DFT results

formula, symmetry, theory, result
Y2ScZn, "P4mm, #99", PET-OMAD-S (machine-learned potential), elastic stiffness coefficient c44 39.79 GPa; Poisson's ratio (Voigt–Reuss–Hill average) 0.250; aggregate compressional wave velocity VP 4.210 km/s; shear sound speed (polycrystalline) 2.432 km/s; θD^el 276.5 K
ZrInSn2, P4/mmm, MACE-MPA-0 (machine-learned potential), elastic stiffness coefficient c44 14.84 GPa; Poisson's ratio (Voigt–Reuss–Hill average) 0.345; aggregate compressional wave velocity VP 3.767 km/s; shear sound speed (polycrystalline) 1.833 km/s; θD^el 212.8 K
Co5Te6, "R-3, #148", PET-OMat-S (machine-learned potential), elastic stiffness coefficient c44 45.70 GPa; Poisson's ratio (Voigt–Reuss–Hill average) 0.285; aggregate compressional wave velocity VP 4.133 km/s; shear sound speed (polycrystalline) 2.265 km/s; θD^el 281.8 K
BeZn4S5, "R3m, #160", PET-MAD-S 1.6 (machine-learned potential), elastic stiffness coefficient c44 33.49 GPa; Poisson's ratio (Voigt–Reuss–Hill average) 0.292; aggregate compressional wave velocity VP 5.778 km/s; shear sound speed (polycrystalline) 3.130 km/s; θD^el 392.8 K
Sc2SbTe, "P63/mmc, #194", PET-OMat-S (machine-learned potential), elastic stiffness coefficient c44 52.99 GPa; Poisson's ratio (Voigt–Reuss–Hill average) 0.265; aggregate compressional wave velocity VP 4.493 km/s; shear sound speed (polycrystalline) 2.542 km/s; θD^el 285.3 K
Fe2NiGa, I4/mmm, PET-OMat-S (machine-learned potential), elastic stiffness coefficient c44 91.29 GPa; Poisson's ratio (Voigt–Reuss–Hill average) 0.355
Co5Cu2, "P3m1, #156", EAM (force field), elastic stiffness coefficient c44 54.53 GPa; Poisson's ratio (Voigt–Reuss–Hill average) 0.327
RaCoO6At, P312, PET-MAD-S 1.6 (machine-learned potential), elastic stiffness coefficient c44 40.11 GPa; Poisson's ratio (Voigt–Reuss–Hill average) 0.303; aggregate compressional wave velocity VP 4.419 km/s; shear sound speed (polycrystalline) 2.349 km/s; θD^el 313.8 K